First-principles data

With mBJ, we obtain for Cs₂CN₂ (space group C2/m, #12) an effective mass of electrons of 0.97 m_0. With rSCAN, we obtain for Na₂MgZrSe₄ (space group P2/m, #10) (remark: doubtful: it includes the strain energy of another functional's geometry) an enthalpy of formation of -1.51 eV/atom. With r2SCAN, we obtain for ZnHfPtPd (space group F4̄3m, #216) a mean atomic volume of 16.1 Å3/atom. With r2SCAN, we obtain for Ni₂InAuSn₂ (space group P4̄m2, #115) an average DOS within approximately ±0.2 eV of the Fermi level of 0.456 states/eV per atom. Calculations on Co₂Sn₃Si (space group Pn3̄m, #224) with PET-OMAD-S (machine-learned potential) (remark: doubtful: the cell and its end members may not have kept one structure) yield a mixing enthalpy with respect to Fm3̄m CoSi₂ and Fm3̄m CoSn₂ of 126 meV per atom. With r2SCAN, we obtain for PbSi₃CGe₃ (space group Pmm2, #25) a mean atomic volume of 20.3 Å3/atom. Calculations on Mg₂Cd₂S₃Te (space group R3m, #160) with vdW-DF3-opt2 yield a mean atomic volume of 26.6 Å3/atom. Calculations on MgZr₄Cu (space group P4/mmm, #123) with r2SCAN yield a unit-cell parameter a of 3.159 angstrom, a lattice parameter c of 12.80 angstrom, a ρ of 5.883 g cm⁻³, an average nearest-neighbour interatomic distance of 2.992 angstrom and a mean nearest-neighbour (NN) distance of magnesium for a coordination number of 12 of 3.261 angstrom. With rVV10, we obtain for Ga₄AsBi₃ (space group R3m, #160) (remark: doubtful: it includes the strain energy of another functional's geometry) an enthalpy of formation of 0.01 eV/atom. With HISS, we obtain for Zr₃GeO₈ (space group I4̄2m, #121) a calculated band gap of 6.61 eV. With LDA, we obtain for TeS₂ (space group C2, #5) a calculated band gap of 1.21 eV. With AM05, we obtain for MgCd₄Te₂Se₃ (space group P1, #1) an effective mass of electrons of 0.09 m_0. With MACE-MPA-0 (machine-learned potential), we obtain for K2SrCd2S4 (space group C2/m) a mean atomic volume of 28.6 Å3/atom. With r2SCAN, we obtain for Fr₂Mn₂BrCl₅ (space group Amm2, #38) (remark: not the ground state; doubtful) a hole effective mass mh* harmonically averaged over directions of 1.865 m_0. With PBEsol, we obtain for ZrAuAl (space group F4̄3m, #216) an effective mass of electrons of 0.29 m_0. Calculations on VWN (space group Imma, #74) with HSE06 yield a mean atomic volume of 11.0 Å3/atom.